Simulation summary

We ran transition-state theory on rev-vdW-DF2//r2SCAN+rVV10 on the reaction HfCp(NMe2)3 → Hf(C5H5)(NMe2)2* + NMe2* (HfCp(NMe2)3 = (cyclopentadienyl)tris(dimethylamido)hafnium) at a full inhibitor layer of benzaldehyde (bound by benzaldehyde → C7H5O* + ½ H2; 2.5 per nm²), less one molecule per cell, on bare Ru(0001) slab (1.57 nm² cell, gas at 10 Pa) (remark: not checked against measurements; with estimated vibrations) and found that its log10 of the rate constant from the adsorbed state in s⁻¹ at 250 °C is -9.1.

We ran r2SCAN with a full core hole on an O atom (of a hydroxyl; neighbours Zn at 2.01 Å (which has 6 O), In at 2.18 Å (5 O), In at 2.36 Å (6 O); H at 0.967 Å; 0.97 Å from the defect) at interstitial H (charge +1; as a hydroxyl; nearest metals Zn at 2.4 Å, In at 2.5 Å, Ga at 2.6 Å, Ga at 2.9 Å and In at 2.9 Å) in amorphous oxide with a metal composition of In:Ga:Zn = 3:1:2 (1 eV broadening, energy scale calibrated to ZnO's measured peak) (remark: not checked against measurements; a learned potential made the glass; includes a lasting rearrangement of the glass) and found that its maximum cross-section σ$_{max}$ of the 1st of 2 O K-edge absorption peaks is 1.13 Mb and its oxygen K-edge photoabsorption cross section at peak 2 of 2 is 0.93 Mb.